Calculated properties

With PBEsol, we obtain for TaMo8 (space group No. 139) a density of states within about 0.2 eV of the Fermi level of 0.559 states/eV per atom. With vdW-DF, we obtain for HfCoGa2 (space group No. 63) (-1% biaxial strain in the (100) plane) a density of states within about 0.2 eV of the Fermi level of 0.463 states/eV per atom. Calculations on MgHfNi4 (space group No. 216) (-1.2% biaxial strain in the (001) plane) with PBEsol yield a density of states within about 0.2 eV of the Fermi level of 0.681 states/eV per atom, an energy relative to the unstrained cell of 3.200 meV/atom and a mean in-plane stress, positive in tension of -3.136 GPa. With SCAN+rVV10, we obtain for NbMoSe4 (space group Cmm2) a density of states within about 0.2 eV of the Fermi level of 0.523 states/eV per atom. With r2SCAN, we obtain for YNiIn5 (space group No. 123) a density of states within about 0.2 eV of the Fermi level of 0.431 states/eV per atom. Calculations on anti-CdI2-type Ti2O (+1% uniaxial strain along [0001]) with vdW-DF3-opt2 yield a density of states within about 0.2 eV of the Fermi level of 0.365 states/eV per atom and a mean Fermi velocity of 3.826 10⁵ m/s. Calculations on Ce2N2Cl5 (space group Cmmm) (at 4 GPa) with TPSS (remark: doubtful) yield a density of states within about 0.2 eV of the Fermi level of 0.870 states/eV per atom. With r2SCAN, we obtain for MgLaNi2Ga2 (space group No. 164) (+2.4% biaxial strain in the (0001) plane) a density of states within about 0.2 eV of the Fermi level of 0.580 states/eV per atom and a mean in-plane stress, positive in tension of 4.602 GPa. Calculations on Mn3Co3Ni2 (space group Immm) (+3% biaxial strain in the (100) plane, other dimensions held) with PBEsol yield a density of states within about 0.2 eV of the Fermi level of 1.145 states/eV per atom, a spin polarisation near the Fermi level of 26.69 %, a largest spin moment on one atom of 2.873 μB, an energy relative to the unstrained cell of 22.22 meV/atom and a mean in-plane stress, positive in tension of 10.34 GPa. Calculations on LiAl2B6 (space group No. 191) with PBEsol yield a density of states within about 0.2 eV of the Fermi level of 0.167 states/eV per atom. With PBEsol, we obtain for Ti4CuAl5 (space group No. 123) a density of states within about 0.2 eV of the Fermi level of 0.740 states/eV per atom. Calculations on TiNb2Mo3 (space group Cmmm) (+1.5% biaxial strain in the (010) plane, other dimensions held) with BEEF-vdW yield a density of states within about 0.2 eV of the Fermi level of 1.152 states/eV per atom, an energy relative to the unstrained cell of 8.558 meV/atom and a mean in-plane stress, positive in tension of 5.870 GPa. With r2SCAN-L, we obtain for Ag3In2 (space group No. 164) a density of states within about 0.2 eV of the Fermi level of 0.266 states/eV per atom. Calculations on In3Se (space group No. 44) (on the lattice of In3Te) with HSE06 yield a density of states within about 0.2 eV of the Fermi level of 0.262 states/eV per atom and a mean Fermi velocity of 9.613 10⁵ m/s. Calculations on Sc4ZrAg (space group P4/mmm) (+1.6% biaxial strain in the (001) plane) with r2SCAN yield a density of states within about 0.2 eV of the Fermi level of 1.381 states/eV per atom, an energy relative to the unstrained cell of 2.625 meV/atom and a mean in-plane stress, positive in tension of 1.152 GPa. With PBEsol, we obtain for Sc3S (space group No. 63) a density of states within about 0.2 eV of the Fermi level of 0.938 states/eV per atom. With PBEsol+SOC, we obtain for Fe3Mn (space group No. 10) a density of states within about 0.2 eV of the Fermi level of 1.082 states/eV per atom, a largest spin moment on one atom of 2.119 μB and a largest orbital moment on one atom, in size of 0.046 μB. Calculations on NaSnBi (space group No. 186) (on the lattice of NaSnSb) with r2SCAN yield a density of states within about 0.2 eV of the Fermi level of 0.057 states/eV per atom. With LDA, we obtain for Hf2ZnAl (space group No. 47) a density of states within about 0.2 eV of the Fermi level of 0.667 states/eV per atom and a mean Fermi velocity of 3.704 10⁵ m/s. With PBEsol, we obtain for Hf5Mn4Cu (space group P4/mmm) (-1.2% uniaxial strain along [110]) a density of states within about 0.2 eV of the Fermi level of 1.062 states/eV per atom, a spin polarisation near the Fermi level of -34.70 %, a largest spin moment on one atom of 0.894 μB, an energy relative to the unstrained cell of 0.894 meV/atom and a uniaxial stress, positive in tension of -1.585 GPa. Calculations on B19 TiPd (space group No. 51) with HSE06 yield a density of states within about 0.2 eV of the Fermi level of 0.782 states/eV per atom and a mean Fermi velocity of 3.858 10⁵ m/s. Calculations on MgLa2CoCd (space group P4/mmm) with r2SCAN yield a density of states within about 0.2 eV of the Fermi level of 0.800 states/eV per atom. Calculations on Pd2Pt4Ge3 (space group No. 38) (+1% uniaxial strain along [010]) with r2SCAN yield a density of states within about 0.2 eV of the Fermi level of 0.220 states/eV per atom, an energy relative to the unstrained cell of 0.516 meV/atom and a uniaxial stress, positive in tension of 1.091 GPa. Calculations on TlFeSe2 (space group C2/m) (-3% uniaxial strain along [010], other dimensions held) with HSE03 (remark: not the ground state; doubtful: this method may have relaxed the cell to another structure than the given one) yield a density of states within about 0.2 eV of the Fermi level of 0.314 states/eV per atom. With HSE06, we obtain for In3AsSb2 (space group No. 8) (+1.6% uniaxial strain along [010]) a density of states within about 0.2 eV of the Fermi level of 0.337 states/eV per atom. With PBEsol, we obtain for Sn2Mn3S3Se2 (space group R3m) (on the lattice of Sn2Cd3S3Se2) a density of states within about 0.2 eV of the Fermi level of 0.333 states/eV per atom, a spin polarisation near the Fermi level of -20.22 % and a largest spin moment on one atom of 4.341 μB. Calculations on La2CuN3 (space group Immm) with r2SCAN yield a density of states within about 0.2 eV of the Fermi level of 0.496 states/eV per atom and a largest spin moment on one atom of 0.151 μB. With r2SCAN, we obtain for TaNbRuCo3 (space group No. 160) (+2.4% biaxial strain in the (11-20) plane) a density of states within about 0.2 eV of the Fermi level of 0.947 states/eV per atom, a spin polarisation near the Fermi level of -6.76 % and a largest spin moment on one atom of 1.594 μB. Calculations on TaMoAsP (space group No. 44) with MS-B86bl yield a density of states within about 0.2 eV of the Fermi level of 0.374 states/eV per atom and a mean Fermi velocity of 4.894 10⁵ m/s. With BEEF-vdW, we obtain for Sc2RuNi (space group No. 123) a density of states within about 0.2 eV of the Fermi level of 0.393 states/eV per atom and a mean Fermi velocity of 4.163 10⁵ m/s. Calculations on Rh4Pd5 (space group No. 139) with rMS-RPBEl yield a density of states within about 0.2 eV of the Fermi level of 1.872 states/eV per atom. With GFN1-xTB (tight binding), we obtain for TiPt2S2Se4 (space group No. 164) (remark: doubtful: it relaxed to a cell whose proportions differ from the given one's by over 8%) a density of states within about 0.2 eV of the Fermi level of 1.197 states/eV per atom.